We ran r²SCAN+rVV10 on BiAuIn4Se8 (R3m) and found that its principal component of the electric field gradient at the gold site is -7.91 ×10²¹ V/m² and its Au quadrupolar asymmetry parameter ηQ is 0.00.
We ran r2SCAN meta-GGA on the Ca-Au-Sn compound Ca₂AuSn₂ (No. 12) and found that its principal component of the electric field gradient at the gold site is 17.1 ×10²¹ V/m², its Au quadrupolar asymmetry parameter ηQ is 0.17, its Au quadrupolar coupling magnitude is 226 MHz and its highest Au NQR frequency is 114 MHz.
When the strontium gold scandium selenide SrAuScSe₃ (No. 62) is calculated with r2SCAN meta-GGA, the principal component of the electric field gradient at the gold site is 15.3 ×10²¹ V/m² and the Au quadrupolar asymmetry parameter ηQ is 0.08.
When the Sr-Ir-Ga compound Sr₂IrGa₆ (No. 164) is calculated with r2SCAN meta-GGA, the principal component of the electric field gradient at the iridium site is -7.64 ×10²¹ V/m² and the Ir quadrupolar asymmetry parameter ηQ is 0.00.